Simulation summary

DFT (r2SCAN) gives an O atom (bonded to 2 In and 2 Ga; 3.39 Å from the defect) at an O vacancy (charge 0; the missing O was bonded to 2 In and 1 Ga; nearest metals In at 1.5 Å, In at 2.0 Å, Ga at 2.9 Å, Ga at 3.2 Å and In at 3.2 Å) in InGaZnO$_{4}$ in a low-density amorphous state at 5.53 g/cm³ (remark: not checked against measurements; a learned potential made the glass; with the core hole its sign may differ) an O 1s BE shift (initial state only) vs. mean O BE of the defect-free film of -0.12 eV and an initial-state O 1s core-level binding energy shift relative to the same atom in the defect-free structure of -0.25 eV.